Calculated properties

Calculations on orthorhombic YZr₂N (#65) with DFT-r2SCAN yield an enthalpy of formation of -0.95 eV per atom.